LDA predicts that tetragonal InAuAg2 [P4/mmm] has a volume of 17 Å³ per atom.

MS2 predicts that monoclinic PbSrBa2Te2S2 [P2/m] (remark: doubtful: the cell and its end members may not have kept one structure) has an energy of mixing from Ba2SrPbTe4 and Ba2SrPbS4 in the P2/m structure of 71.73 meV/atom.

r2SCAN predicts that MgLa2SiO6 [I4/m] has a calculated band gap of 4.0 eV.

optB88-vdW gives orthorhombic CaSrBaF6 [Imm2] a mean electron mass of 0.52 electron masses.

r2SCAN gives Hf3ZrC2N2 [P4/mmm] an energy of formation of -1.6 eV per atom.

r2SCAN predicts that monoclinic SnIn4O8 [C2/m] has a static permittivity of 10.

r2SCAN gives Be3Zn3Se5Te [P3m1] a density of 4.934 g/cm³, a mean distance to the nearest neighbour of 2.324 Å, a lattice constant a of 3.877 Å, a lattice constant c of 19.27 Å and a mean distance from the Be site to its 4 nearest neighbours of 2.316 Å.

HSE06 gives TaNi2As2 [P-3m1] a density of states within about 0.2 eV of the Fermi level of 0.300 states/eV per atom.

HSE06 gives hexagonal HfTe [P63mc] a calculated band gap of 0.0 eV.

r2SCAN predicts that MgY2Al [Immm] has a volume of 25 Å³ per atom.

PET-MAD-S 1.6+D3(BJ) (machine-learned potential) gives orthorhombic Rb2K2Cs4SeS3 [Fmm2] a shear modulus (Hill average) of 5.37 GPa, a Young's modulus (Hill average) of 14.57 GPa, a highest zone-centre vibration of the computed cell of 175.4 cm⁻¹, an energy of mixing from Cs2KRbS2 and Cs2KRbSe2 in the P-4m2 structure of 2.087 meV/atom, a Poisson's ratio (Hill average) of 0.357 and a longitudinal speed of sound in a polycrystal of 2.745 km/s.

r2SCAN predicts that cubic PtMoNb2 [Fm-3m] has a density of 11.85 g/cm³, a mean distance to the nearest neighbour of 2.789 Å, a lattice constant a of 6.441 Å and a mean distance from the Nb site to its 8 nearest neighbours of 2.789 Å.

HSE06 predicts that tetragonal PtPd2Nb [P4/mmm] (remark: without LO-TO splitting) has a top optical phonon of 205 cm⁻¹.

HSE06+D3 predicts that monoclinic AlCl2I [C2/m] (on the lattice of GaCl2I) (remark: without LO-TO splitting) has a top optical phonon of 553 cm⁻¹.

mBJ gives monoclinic BiTl2Ag3O6 [C2/m] a calculated band gap of 1.8 eV.

HSE06 gives BaCa2PAs [P4mm] a calculated band gap of 2.4 eV.

r2SCAN predicts that Si3GeSn2 [P3m1] (-2.25% biaxial strain in the (0001) plane) has a volume of 24 Å³ per atom.

PBEsol gives Y2Co2RhPb [C2/m] a bulk modulus of 121 GPa.

HSE06+BSE predicts that tetragonal zirconium orthosilicate (ZrSiO4) [I41/a] (on the lattice of ZrGeO4) has a binding energy of the lowest direct exciton of 0.948 eV, an energy of the lowest bright exciton of 4.777 eV and a refractive index at 589 nm with excitons of 2.074. Experimentally, unstrained ZrSiO4 (zircon, I41/amd) has a refractive index of 1.923 (at 589 nm, approximate).

PET-MAD-S 1.6 (machine-learned potential) gives trigonal AlIn2P2As [P3m1] an energy of formation of -0.5 eV per atom.

HSE06 predicts that orthorhombic Ag3Cu5 [Amm2] has an energy of formation of 0.1 eV per atom.

PBEsol gives tetragonal ZnBeGe2N4 [I-4] (remark: without LO-TO splitting) a top optical phonon of 746 cm⁻¹.

LDA gives NiAs-type aluminum arsenide a lowest optical phonon at the zone centre (negative if imaginary) of 158.9 cm⁻¹.

r2SCAN+D3(BJ) gives rhombohedral Hf3SeS5 [R3] (remark: without LO-TO splitting) a top optical phonon of 327 cm⁻¹.